Computed values

ZnRu₃Ta₈ in P4/mmm, at 4 GPa by r²SCAN => atomic volume 16.2 Å3/atom
RhMn3Ag2 in Pm by HSE06 (remark: doubtful) => formation enthalpy -0.15 eV per atom
Hg₂SnSTe₂ in P3m1 by r²SCAN => compression modulus 34 GPa
YMg in Pm-3m, on the lattice of MgLa by BLYP (remark: doubtful) => VRH Poisson's ratio 0.228
Ba₃OS₂ in P-3m1, P3m1 order with 17% unlike pairs by PBEsol+D3 (remark: doubtful: it includes the strain energy of another functional's geometry) => energy measured from that of the P-3m1 ordering with an unlike-pair fraction of 33% -1.130 meV atom⁻¹
VNi3 in P63/mmc, on the lattice of VCu3 by PBEsol+DMFT => max. long-lived d moment (PM state) 0.770 μB, maximum equal-time d-shell moment 2.099 μB, mass enhancement factor 1.729
CoPbBaGe₂ in I4mm by r²SCAN => formation enthalpy -0.22 eV per atom
MnPtHf in I4mm by r²SCAN => atomic volume 17.0 Å3/atom
Y₄Sr₃O₉ in R3 by MACE-MPA-0 (machine-learned potential) => lowest optical phonon frequency at Γ (imaginary shown as negative) 81.72 cm^-1
CdNaI₃ in R-3 by r²SCAN => electron effective mass m* 0.32 m0
PtCuNb₁₆ in Cmmm by r2SCAN+D3(BJ) => atomic volume 17.2 Å3/atom
In₂Au₂Sr in P4/nmm by MS1 => electronic density of states near the Fermi level (within about 0.2 eV) 0.433 states/eV per atom
In₅Pd in P4/mmm, +0.75% uniaxial strain along [110] by HSE06 => electronic density of states near the Fermi level (within about 0.2 eV) 0.357 states/eV per atom
SrBa4O5 in C2/m by rigid-ion Morse (force field) (remark: without LO-TO splitting) => highest-frequency Γ mode without LO–TO splitting 413 cm^-1
CuHfSi in P6₃/mmc by PET-OMat-S (machine-learned potential) => formation enthalpy -0.55 eV per atom
Ir₃SmB in Pm-3m, +0.75% biaxial strain in the (001) plane by PBEsol => total magnetic moment per atom 1.01 μB/atom
AlBiO₃ in R3c, on the lattice of BiFeO3 by HSE06 => calculated bandgap energy 4.20 eV
In2F3 in C2/m by PET-MAD-S 1.6 (machine-learned potential) => atomic volume 18.0 Å3/atom
beta-niobium hemicarbide, +2.25% shear strain between [11-20] and [1-100] by PBEsol => electronic density of states near the Fermi level (within about 0.2 eV) 0.439 states/eV per atom, strain-induced change in total energy 2.875 meV atom⁻¹, tangential stress 2.893 GPa
SnPtS4 in P2/c by PET-OMat-S (machine-learned potential) => compression modulus 43 GPa
C₃H₅N₉ in P-1, +1% biaxial strain in the (001) plane by HSE06+D3 => calculated bandgap energy 4.65 eV
V2FePt9 in P4/mmm by HSE06 => electronic density of states near the Fermi level (within about 0.4 eV) 0.408 states/eV per atom, spin polarisation near the Fermi level -1.45 %, highest spin moment of any atom 3.860 μB
Ta₄BaC₆ in P4/mmm by r²SCAN => unit-cell parameter a 4.276 Å, unit-cell edge length c 9.112 Å, density 9.299 g/cc, average nearest-neighbor distance 2.188 Å, shortest Ba–neighbor distance in the first coordination shell 3.024 Å, longest Ba bond length in the first coordination shell 3.227 Å
CuCsC₂ in P4/mmm by HSE06+BSE => ground-state direct-exciton binding energy 0.885 eV, photon energy of the first optically allowed exciton resonance 2.237 eV, energy at which optical absorption first reaches 10 per micrometre 2.071 eV